According to ωB97X-D3(BJ), the gas-phase ligand exchange RhF6 + TiCl4 → RhClF5 + TiCl3F has a ΔS‡(298 K, 1 bar), quartet surface, from separated reactants of -139.1 J/(mol K) and a zero-point vibrational energy contribution to the activation enthalpy from separated reactants, quartet path of -0.3 kJ mol⁻¹.